First-principles data

amorphous HfO2 with 6.7 OH/nm², full inhibitor layer of pentanenitrile (bound by BuCN + H* → C5H10N*), lateral cell area 1.19 nm², 3.3 molecules per square nanometre by rev-vdW-DF2//r2SCAN+rVV10 (remark: r2SCAN+rVV10 missed its lab check on layers' densities and losses; one patch of a glass that a learned potential made; this layer may not form) -> mean reaction energy per molecule -1.23 eV, re-adsorption reaction energy of the least strongly bound molecule -1.16 eV